titanium palladium telluride (TiPdTe4) [P-3m1], neutral antisite tellurium on the palladium sublattice, 24-atom cell; HISS; density of states within about 0.4 eV of the Fermi energy: 0.303 states/eV per atom
strontium magnesium germanide (SrMg4Ge3) [P4/mmm]; TM (remark: doubtful: the cell isn't fully relaxed); density of states within about 0.4 eV of the Fermi energy: 0.197 states/eV per atom
Ta-Nb-Au compound Ta3Nb2Au [Cmmm]; DFT-PBEsol; density of states within about 0.4 eV of the Fermi energy: 0.855 states/eV per atom; Nb5Au–Ta5Au mixing energy (Cmmm endmembers as reference): -14.22 meV atom⁻¹
Ti-Ta-Al compound Ti2TaAl9 [C2/m]; r2SCAN+SOC; density of states within about 0.4 eV of the Fermi energy: 0.327 states/eV per atom